Simulation summary

[rVV10] Ge8S3Se5 (P1), neutral V_{Ge} (site 1 of 6), 32-atom cell, chemical potentials of the pure elements: formation energy = 1.73 eV
[r2SCAN meta-GGA] Al2Ge2O7 (P21/c), (010) surface, 14.4 Å film: ionization energy = 8.16 eV
[DFT (PBEsol)] Ga3Al2As2Sb3 (I-4m2): elastic constant C33 = 88.71 GPa, elastic constant C44 = 41.81 GPa, Poisson's ratio (Hill average) = 0.260, Vickers hardness (empirical estimate) = 5.066 GPa, longitudinal speed of sound in a polycrystal = 4.590 km/s, transverse speed of sound in a polycrystal = 2.615 km/s
[r2SCAN meta-GGA] (001)-oriented CuCo8 surface (I4/mmm), 3.5 Å thin film: work function = 4.56 eV
[HSE06 hybrid DFT] Ca2Pt4GaSn3 (P-4m2), neutral Ca interstitial, 30-atom cell: density of states within about 0.4 eV of the Fermi level = 0.328 states/eV per atom
[HSE06 hybrid DFT] Ti2ZrHfSi8 (Pmm2), Lu_{Zr}, 1 out of 4: density of states within about 0.4 eV of the Fermi level = 0.192 states/eV per atom
[r2SCAN meta-GGA] Ga2Au5PdSr2 (P4mm): reflectance at 589 nm = 65.83 %, refractive index at 589 nm = 2.093, extinction coefficient at 589 nm = 3.865, refractive index at 193 nm = 1.331, extinction coefficient at 193 nm = 1.497
[DFT (PBEsol)] Fe4CoGa2 (R-3m), Zn substituting for Fe (next to 3 Co, 7 Fe and 4 Ga), 1 in 16: density of states within about 0.4 eV of the Fermi level = 0.788 states/eV per atom, spin polarisation near the Fermi level = -12.19 %, net spin moment of the cell = 32.95 μB, largest spin moment on one atom = 2.280 μB
[r2SCAN+rVV10] (100)-oriented CoSi surface (Pnma), 5.3 Å thin film: work function = 4.98 eV; vs measured: CoSi (P213): work function = 4.87 eV (polycrystal)
[DFT (PBEsol)] wurtzite ZnO (P6_3mc), Rh_{Zn}, 1 out of 18: net spin moment of the cell = 3.075 μB, largest spin moment on one atom = 2.058 μB
[mTASK] (010)-oriented ZrSb surface (Cmcm), 5.2 Å thin film: density of states within about 0.2 eV of the Fermi level = 0.634 states/eV per atom
[r2SCAN meta-GGA] (100)-oriented PdRb2SSe surface (Imm2), 3.7 Å thin film: ionization energy = 3.70 eV
[HSE06 hybrid DFT] ZnCN2 (C2): lattice constant a = 8.950 Å, lattice constant c = 5.367 Å
[HSE06 hybrid DFT] InAgSr6 (C2/m), neutral V_{Sr} (13-fold site), 32 atoms/cell: density of states within about 0.4 eV of the Fermi level = 0.843 states/eV per atom
[r2SCAN meta-GGA] Al6Ru (Cmcm), Ge_{Ru}, 1 out of 4: lattice constant a = 7.608 Å, lattice constant b = 6.622 Å, lattice constant c = 8.844 Å, mean distance from the doped site to its 10 nearest neighbours = 2.738 Å, change in volume per atom = 2.536 %
[MACE-MPA-0 (machine-learned potential)] CrMo2W (F-43m): longitudinal speed of sound in a polycrystal = 6.356 km/s, transverse speed of sound in a polycrystal = 3.141 km/s, elastic Debye temperature = 427.5 K
[DFT-LDA] HgRb (P-1): density of states within about 0.4 eV of the Fermi level = 0.543 states/eV per atom
[r2SCAN meta-GGA] SrRhIrGe2 (F222): volume = 19.1 Å³/atom
[WC] SnAu3Ag2 (C2) (remark: doubtful: it includes the strain energy of another functional's geometry): energy of mixing from Ag5Sn and Au5Sn in the C2/m structure = -34.44 meV/atom
[r2SCAN+rVV10] In3NiSc4 (P4/mmm), neutral V_{Sc} (13-fold site), 32 atoms/cell (remark: doubtful): net spin moment of the cell = 3.422 μB
[HSE12] (11-20)-oriented CdMgSSe surface (P3m1), 8.3 Å thin film: ionization energy = 7.06 eV
[HSE06 hybrid DFT] (110)-oriented polar orthorhombic ZrO2 surface, 10.9 Å thin film: surface energy = 1.52 J/m2; vs measured: ZrO2 (phase not stated): mean surface energy = 0.6 J/m²
[DFT-LDA] (110)-oriented ZnIrCrTi surface (F-43m), 8.5 Å thin film (remark: doubtful: it includes the strain energy of another functional's geometry): surface energy = 2.49 J/m2
[r2SCAN+SOC] (010)-oriented CdK2CsF5 surface (Immm), 9.6 Å thin film (remark: doubtful: it includes the strain energy of another functional's geometry): surface energy = 0.51 J/m2
[DFT (PBEsol)] Ge3SnPb4 (Cm): volume = 32.8 Å³/atom
[HSE06 hybrid DFT] In2GeSiO7 (Cm), neutral V_{Si}, 44 atoms/cell: mean outward shift of the defect site's first shell of neighbours = -0.210 Å, largest shift of a host atom = 1.165 Å
[r2SCAN meta-GGA] In4PAs3 (P2221), Sn substituting for As (site 3 of 3), 1 in 12: lattice constant a = 6.053 Å, lattice constant b = 12.30 Å, lattice constant c = 6.059 Å, mean distance from the doped site to its 4 nearest neighbours = 2.771 Å, change in volume per atom = 1.542 %
[r2SCAN+SOC] (10-10)-oriented Pt3B2 surface (R-3c), 6.8 Å thin film: surface energy = 1.84 J/m2
[r2SCAN meta-GGA] In3Ni5 (Cmmm): volume = 13.9 Å³/atom
[MACE-MPA-0 (machine-learned potential)] Al4Fe3Mn (P4/mmm), Ni_{Fe} (site 2 of 2), 1 out of 12: substitution energy = -0.73 eV
[r2SCAN+D3(BJ)] Pd5Se (C2/m): volume = 15.1 Å³/atom
[r2SCAN+rVV10] moissanite-6H (SiC), Li_{Si} (site 1 of 3), 1 out of 24: substitution energy = 5.37 eV